DFT results

Task: estimate the r2SCAN result for a (001) slab of FeScC$_{2}$ (space group P4/nmm, tetragonal) (ScC termination above C).
Answer: work function 3.78 eV

Q: What does r2SCAN+rVV10 give for a (0001) slab of Bi$_{8}$Te$_{3}$ (space group R$\bar{3}$m, rhombohedral) (Bi termination above Bi, Bi, Bi and Bi)?
A: The work function is 4.11 eV.

Q: What does r2SCAN give for a (103) slab of SnCo$_{13}$La$_{6}$ (space group I4/mcm, tetragonal) (La termination above Co, 2 Co, La, LaCo, Sn, LaCo, La and 3 Co)?
A: The work function is 2.93 eV.

Task: estimate the r2SCAN result for a (100) slab of AlAu$_{2}$Zr$_{3}$ (space group Fd$\bar{3}$m, cubic) (half a plane of Zr termination above 4 Zr).
Answer: work function 3.62 eV

Q: What does r2SCAN give for a (111) slab of lacunar spinel Ti$_{4}$GaS$_{8}$ (Ti termination above 3 S)?
A: The work function is 3.09 eV.

Q: What does r2SCAN give for a (110) slab of Ga$_{3}$Pt$_{5}$ (space group Cmmm, orthorhombic) (half a plane of Ga termination above 2 Pt)?
A: The work function is 4.62 eV.

Q: What does r2SCAN give for a (10$\bar{1}$) slab of Ta$_{3}$S$_{5}$ (space group P1, triclinic) (5 S termination above 5 Ta, 5 S and Ta)?
A: The work function is 5.95 eV.

Task: estimate the r2SCAN result for a (010) slab of PtCa$_{3}$Si$_{3}$ (space group C2/m, monoclinic) (PtCa3Si3 termination above PtCa3Si3).
Answer: work function 3.51 eV